| compound | system | theory | remark | C-H separation at the saddle point for the dissociating bond [angstrom] | absolute value of the transition-state imaginary frequency, frozen slab [1/cm] | Bader charge on the adsorbate in the transition state (net) [e] | ZPE correction to the forward barrier [eV] |
|---|---|---|---|---|---|---|---|
| reaction Rh(acac)(CO)2* → Rh(CH3C(O)CHC(CH2)O)(CO)2* + H* on Rh(100) | acac: acetylacetonate | rev-vdW-DF2 | - | 1.44 | 681 | -0.55 | -0.14 |
| Cu(dmap)2* → Cu(CH3N(CH3)CH2C(CH3)O)(dmap)* + H* on the Al-terminated θ-CuAl2(001) slab precovered with 2.7 adsorbed C2H5 per nm² | 1.83 nm² cell, dmap: 1-dimethylamino-2-propoxide | rev-vdW-DF2 | further bonds break past the saddle | 1.97 | 427 | -2.72 | -0.20 |
| Ir(acac)3* ⟶ Ir(CH3C(O)CC(CH3)O)(acac)2* + H* over Ir(211) at an acac precoverage of 1.1 nm⁻² | 1.82 nm² cell, acac: acetylacetonate | rev-vdW-DF2 | - | 1.63 | 934 | -0.24 | -0.20 |
| reaction Mo((CH3)3CN)2(N(CH3)2)2* → Mo(CH3C(CH2)(CH3)N)((CH3)3CN)(N(CH3)2)2* + H* on Si-terminated tetragonal MoSi2(112) precovered with 3.6 I per nm² | A = 1.65 nm² | rev-vdW-DF2 | the barrier may be too high, as the path starts above the reactants' lowest state | 1.70 | 887 | -0.86 | -0.22 |
| reaction Ti(CH3)2Cp2* → Ti(CH2)(CH3)Cp2* + H* on Si-terminated C54-TiSi2(111) precovered with 5.5 I per nm² | A = 1.82 nm² | rev-vdW-DF2 | the layer rearranges into a higher form than its reference, and a lower one may exist | 1.55 | 1105 | -0.57 | -0.12 |
| reaction Co(Me-amd)2* → Co(CH3NC(CH2)NCH3)(Me-amd)* + H* on Si-terminated CoSi2(111) precovered with 2.7 N(CH3)2 per nm² | 1.49 nm² cell, Me-amd: N,N'-dimethylacetamidinate | rev-vdW-DF2 | - | 1.39 | 970 | -2.02 | -0.20 |
| HCHO(ad) → HCO(ad) + H(ad) on Cp/Mo(110) (Cp precoverage 2.3 × 10¹⁴ cm⁻²) | A = 1.75 nm² | rev-vdW-DF2 | - | 1.63 | 901 | -1.20 | -0.13 |
| the reaction CH4* → CH3* + H* on Ni/Si-terminated NiSi(111) precovered with 5.2 CH3 per nm² | 1.16 nm² cell | rev-vdW-DF2 | - | 1.78 | 603 | -0.32 | -0.10 |